DFT results

Ag2HgSnSe4 (Pmn21, No. 31) was studied in r2SCAN+rVV10, where its density equals 6.40 g/cm³, its energy above competing phases equals 14 meV/atom and its cohesive energy equals 2.93 eV/atom. In the lab, it shows a density of 6.523 g/cm³ (orthorhombic, calculated from X-ray cell).